Task: estimate the DD-RSH-CAM result for substitutional P on the Si site in SiAs₄Se₈ (#216).
Answer: transition level above valence band (+1/-1) 0.70 eV and transition level below conduction band (+1/-1) 0.30 eV

Q: What does DFT-HSE06 give for a complex of substitutional C on the O site and substitutional Al on the Si site in alpha-quartz SiO₂ (remark: Al_Si–C_O(0) is lower with its parts further apart; Al_Si–C_O(-1) is lower with its parts further apart)?
A: The transition level above valence band (0/-1) is 3.68 eV and the transition level below conduction band (0/-1) is 4.13 eV.

Q: What does r²SCAN with HSE06 band edges give for Nb on Hf's site in Hf3ZrO8 (P1) (site 1a at 0 0.5 0.44)?
A: The transition level above valence band (+1/0) is 3.96 eV, the transition level below conduction band (+1/0) is 1.82 eV, the transition level above valence band (0/-1) is 4.37 eV and the transition level below conduction band (0/-1) is 1.41 eV.

Q: What does r²SCAN with HSE06 band edges give for substitutional C on the O site in parawollastonite (CaSiO₃) (#14) (4e site (0.27, 0.12, 0.39))?
A: The transition level above valence band (+4/+3) is 1.34 eV.

Q: What does r²SCAN+rVV10 with HSE06 band edges give for Nb on Ti's site in ilmenite-type TiSnO3 (R-3)?
A: The transition level above valence band (+1/0) is 1.20 eV, the transition level below conduction band (+1/0) is 0.69 eV and the transition level below conduction band (0/-1) is 0.45 eV.

Q: What does DFT-HSE06 give for interstitial Rh in 3R-CuRhO₂?
A: The transition level above valence band (0/-1) is 1.81 eV and the transition level below conduction band (0/-1) is 0.44 eV.

Q: What does r²SCAN with HSE06 band edges give for substitutional Cl on the S site in InS (#58)?
A: The transition level above valence band (+1/-1) is 2.03 eV and the transition level below conduction band (+1/-1) is 0.17 eV.

Q: What does DFT-HSE06 give for a Ga vacancy in GaAl₂P₃ (#9) (remark: further charges may be stable)?
A: The transition level above valence band (-2/-3) is 1.64 eV and the transition level below conduction band (-2/-3) is 0.65 eV.

Q: What does r²SCAN with HSE06 band edges give for substitutional H on the O site in wurtzite ZnO (#186) (remark: further charges may be stable)?
A: The transition level above valence band (+1/0) is 2.49 eV.
Experiment gives ZnO (P63mc) a defect level below the conduction band of 47 meV (for H, donor, hydrogen bound in oxygen vacancy).

Q: What does DD-RSH-CAM give for substitutional F on the S site in Cu₂CdGeTe₂S₂ (#5)?
A: The transition level above valence band (+1/-1) is 0.89 eV and the transition level below conduction band (+1/-1) is 0.46 eV.

Task: estimate the DFT-HSE06 result for a complex of a N vacancy and substitutional C on the N site in h-BN (remark: C_N–v_N(0) is lower with its parts further apart; C_N–v_N(-1) is lower with its parts further apart).
Answer: transition level above valence band (0/-1) 4.37 eV and transition level below conduction band (0/-1) 1.19 eV

Q: What does r²SCAN with HSE06 band edges give for S on F's site in ZnAu2F8 (P21/c) (site 4e at 0.44 0.7 0.28)?
A: The transition level above valence band (+2/+1) is 0.22 eV.

Q: What does DFT-HSE06 give for a complex of substitutional Li on the Be site and substitutional Li on the Be site in α-BeO?
A: The transition level above valence band (0/-1) is 0.94 eV and the transition level below conduction band (0/-1) is 8.63 eV.

Task: estimate the r²SCAN with HSE06 band edges result for an O vacancy in AgIn(SO₄)₂ (#12) (on the 4i (0.27, 0, 0.11) site) (remark: further charges may be stable).
Answer: transition level above valence band (+2/0) 0.54 eV and transition level below conduction band (+2/0) 3.77 eV

Task: estimate the r²SCAN with HSE06 band edges result for interstitial F in AlF3 (Cmcm).
Answer: transition level above valence band (+1/0) 0.65 eV

Q: What does DFT-r2SCAN give for a complex of an O vacancy and substitutional Si on the Al site in theta-Al₂O₃ (#12) (remark: some electrons of Si_Al–v_O(-4) may be the host's own; Si_Al–v_O(-4) may not be converged)?
A: The transition level above valence band (-1/-4) is 5.61 eV.